Computed values

With DD-r²SCANH, we obtain for BaCdS2O8 in R-3 a computed min. direct gap of 8.928 eV.